Calculated properties

We ran a mean-field microkinetic model on RPBE//rev-vdW-DF2 (worse than guessing on published processes) on thermal ALD of IrSi on Si-terminated IrSi(011) (b < a < c) using Ir(acac)(CO)2 followed by Si3H8 (doses: 10 Pa for 2 s then 100 Pa for 10 s, with 5 s purges, acac: acetylacetonate) (remark: this model missed its lab check; growth from the precursor alone may be false; the precursor already loosens a ligand as it lands; the model has no sink for the precursor's carbon, so any that stays limits growth; saturation is unsure, as dense layers rebuild the surface; self-limited growth, off the film's composition) and found that its net per-cycle Ir growth at 400 °C is 5.3 atoms/nm² and its net per-cycle Si growth at 400 °C is 2.9 atoms/nm².
We ran a mean-field microkinetic model on optB88-vdW//rev-vdW-DF2 (worse than guessing on published processes) on the thermal ALD cycle Ir(CH2CHCH2)3 / purge / O2 / purge for Ir on Ir(211) (doses: 10 Pa for 2 s then 100 Pa for 10 s, with 5 s purges) (remark: this model missed its lab check; every site acts as a step edge in the model; the precursor already loosens a ligand as it lands; the model has no sink for the precursor's carbon, so any that stays limits growth; unlimited, CVD-like growth from an endless supply of gas, with solid C favoured; the outcome rests on a by-product's vapour pressure, which is very unsure) and found that its net per-cycle Ir growth at 400 °C is 43 atoms/nm².